Computed values

Q: What does optB88-vdW give for Ga at the Al position in Ti<sub>6</sub>Al<sub>2</sub>N (P-3m1) (1 of 6 replaced)?
A: The density of states within about 0.4 eV of the Fermi level is 1.023 states/eV per atom.

Task: estimate the DFT (r2SCAN) result for skutterudite EuFe<sub>4</sub>Sb<sub>12</sub> (remark: not the ground state).
Answer: density of states within about 0.4 eV of the Fermi level 0.782 states/eV per atom, spin polarisation near the Fermi level 2.63 % and largest spin moment on one atom 6.821 μB

Task: estimate the DFT (r2SCAN) result for a neutral Co vacancy in ScMnCo2C (P2/m) (30-atom cell).
Answer: density of states within about 0.4 eV of the Fermi level 0.637 states/eV per atom, spin polarisation near the Fermi level -12.84 %, net spin moment of the cell 20.32 μB and largest spin moment on one atom 2.393 μB

Task: estimate the DFT (PBEsol) result for a neutral Pd vacancy defect (site 2 of 5) in WMnPd<sub>14</sub> (P4/mmm) (supercell size: 32 atoms).
Answer: density of states within about 0.4 eV of the Fermi level 1.119 states/eV per atom, spin polarisation near the Fermi level 3.02 %, net spin moment of the cell 8.313 μB and largest spin moment on one atom 3.816 μB

Task: estimate the DFT (r2SCAN) result for a neutral Nb vacancy defect (site 2 of 2) in Nb<sub>2</sub>WCo<sub>9</sub> (R3m) (supercell size: 36 atoms).
Answer: density of states within about 0.4 eV of the Fermi level 0.687 states/eV per atom, spin polarisation near the Fermi level -52.56 %, net spin moment of the cell 21.37 μB and largest spin moment on one atom 1.483 μB

Task: estimate the WC result for ordered Sn<sub>0.5</sub>Ge<sub>1.5</sub>C (P3m1).
Answer: density of states within about 0.4 eV of the Fermi level 0.159 states/eV per atom

Task: estimate the HSE12s result for Cd substituting for Pd in SrPdAuGa2 (Cmme) (1 in 6).
Answer: density of states within about 0.4 eV of the Fermi level 0.419 states/eV per atom

Q: What does AM05 give for a neutral Nb vacancy defect (4-fold site) in Nb<sub>5</sub>Si<sub>2</sub>P (Fmmm) (supercell size: 32 atoms)?
A: The density of states within about 0.4 eV of the Fermi level is 0.472 states/eV per atom.

Task: estimate the DFT-LDA result for Zr<sub>5</sub>Ga<sub>3</sub>O (P6<sub>3</sub>/mcm).
Answer: density of states within about 0.4 eV of the Fermi level 0.631 states/eV per atom

Q: What does DFT (r2SCAN) give for CoRh<sub>2</sub>S<sub>4</sub> (Fd-3m)?
A: The density of states within about 0.4 eV of the Fermi level is 0.605 states/eV per atom.

Task: estimate the HISS result for CaIn6Ga (P4/mmm).
Answer: density of states within about 0.4 eV of the Fermi level 0.369 states/eV per atom

Q: What does DFT-LDA give for a neutral La vacancy defect (site 1 of 2) in LaZnAl (Imm2) (supercell size: 24 atoms) (remark: doubtful: the average over energy may be far from the value at the Fermi level itself, and can even change the other way)?
A: The density of states within about 0.4 eV of the Fermi level is 0.585 states/eV per atom.

Task: estimate the rMS-RPBEl result for a neutral In vacancy defect (next to 6 As) in In<sub>3</sub>PAs<sub>2</sub> (P-3m1) (supercell size: 24 atoms).
Answer: density of states within about 0.4 eV of the Fermi level 0.511 states/eV per atom

Task: estimate the HSE12s result for Nb substituting for Y in tetragonal YC2 (I4/mmm) (1 in 8).
Answer: density of states within about 0.4 eV of the Fermi level 0.224 states/eV per atom

Q: What does DFT (PBEsol) give for Zr<sub>2</sub>Co<sub>12</sub>P<sub>7</sub> (P-6)?
A: The density of states within about 0.4 eV of the Fermi level is 0.757 states/eV per atom, the spin polarisation near the Fermi level is -15.77 % and the largest spin moment on one atom is 0.671 μB.

Task: estimate the r²SCAN-L result for Ti (P6/mmm).
Answer: density of states within about 0.4 eV of the Fermi level 1.131 states/eV per atom

Task: estimate the SOGGA result for Br substituting for Te (5-fold site) in Sc4Te4Se (C2/m) (1 in 12).
Answer: density of states within about 0.4 eV of the Fermi level 0.487 states/eV per atom

Q: What does DFT (r2SCAN) give for Sc at the Ti position (11-fold site) in Ti<sub>2</sub>Si<sub>3</sub> (Fmmm) (1 of 12 replaced)?
A: The density of states within about 0.4 eV of the Fermi level is 0.344 states/eV per atom.

Q: What does hybrid DFT (HSE06) give for a neutral Cu-on-Ga antisite defect (8-fold site) in MgCu<sub>5</sub>Ga<sub>2</sub> (P4/mmm) (supercell size: 32 atoms)?
A: The density of states within about 0.4 eV of the Fermi level is 0.225 states/eV per atom.

Q: What does DFT (r2SCAN) give for Ga at the Ta position in hexagonal Ta<sub>2</sub>N (P-31m) (5.56% Ga-doped)?
A: The density of states within about 0.4 eV of the Fermi level is 0.323 states/eV per atom.

Task: estimate the hybrid DFT (HSE06) result for a neutral Zr vacancy defect (site 1 of 3) in Zr<sub>5</sub>Ge<sub>3</sub> (Fmmm) (supercell size: 32 atoms).
Answer: density of states within about 0.4 eV of the Fermi level 0.652 states/eV per atom

Task: estimate the DFT (PBEsol) result for a neutral Zn vacancy defect (site 2 of 3) in ordered SrZn<sub>2</sub>In<sub>0.5</sub>Al<sub>1.5</sub> (P-4m2) (supercell size: 30 atoms).
Answer: density of states within about 0.4 eV of the Fermi level 0.413 states/eV per atom

Q: What does r²SCAN+SOC give for Ag at the Ni position in Ru<sub>3</sub>NiAl<sub>4</sub> (Pmmm) (1 of 4 replaced)?
A: The density of states within about 0.4 eV of the Fermi level is 0.444 states/eV per atom.

Task: estimate the DFT-LDA result for In at the Ge position in Co<sub>2</sub>AlGe (P4/mmm) (1 of 8 replaced) (remark: doubtful: the cells may be in different spin or electronic states, so their differences needn't come from the stated change).
Answer: density of states within about 0.4 eV of the Fermi level 0.656 states/eV per atom

Task: estimate the DFT (r2SCAN) result for a neutral Ti vacancy defect (site 4 of 5) in Ti<sub>12</sub>InSn<sub>3</sub> (Pmmm) (supercell size: 32 atoms).
Answer: density of states within about 0.4 eV of the Fermi level 1.381 states/eV per atom

Q: What does DFT (PBEsol) give for SrAuSi (P-6m2) (remark: doubtful)?
A: The density of states within about 0.4 eV of the Fermi level is 0.541 states/eV per atom.

Q: What does optB88-vdW give for a neutral Hf vacancy (site 2 of 2) in Hf3TaSe8 (P-3m1) (36-atom cell)?
A: The density of states within about 0.4 eV of the Fermi level is 0.446 states/eV per atom.

Task: estimate the r²SCAN+SOC result for Hf at the Zr position (next to 6 P) in Zr<sub>4</sub>P<sub>3</sub>S (R-3m) (1 of 16 replaced) (remark: doubtful: the cells may differ in a second way, such as a distortion that only some of them made, so their differences needn't come from the stated change).
Answer: density of states within about 0.4 eV of the Fermi level 0.411 states/eV per atom

Q: What does WC give for Pt at the Ni position in Fe<sub>3</sub>Ni (Pm-3n) (25% Pt-doped)?
A: The density of states within about 0.4 eV of the Fermi level is 0.900 states/eV per atom, the spin polarisation near the Fermi level is -54.65 %, the net spin moment of the cell is 34.52 μB and the largest spin moment on one atom is 2.643 μB.

Q: What does r²SCAN+SOC give for a neutral Cl vacancy defect (next to 1 Cu and 1 Pd) in Cs<sub>2</sub>PdCuCl<sub>6</sub> (I4/mmm) (supercell size: 30 atoms)?
A: The density of states within about 0.4 eV of the Fermi level is 0.259 states/eV per atom.

Task: estimate the AM05 result for PdAl<sub>3</sub> (Pnma).
Answer: density of states within about 0.4 eV of the Fermi level 0.283 states/eV per atom

Task: estimate the optB88-vdW result for a neutral Al vacancy defect (12-fold site) in CoAl<sub>3</sub> (Cmcm) (supercell size: 24 atoms).
Answer: density of states within about 0.4 eV of the Fermi level 0.430 states/eV per atom, spin polarisation near the Fermi level -0.56 %, net spin moment of the cell 0.136 μB and largest spin moment on one atom 0.068 μB